Simulation summary

Cu4Ga3AlSe8 in P1, As substituting for Se (site 4 of 8), 1 in 16
functional: GGA-PBEsol
substitution energy: 1.16 eV

Sb2 Se1 Te2 in P2<sub>1</sub>/m
functional: PET-MAD-S 1.6+D3(BJ) (machine-learned potential)
G<sub>VRH</sub>: 16.83 GPa
E<sub>Hill</sub>: 42.08 GPa
VRH Poisson's ratio: 0.250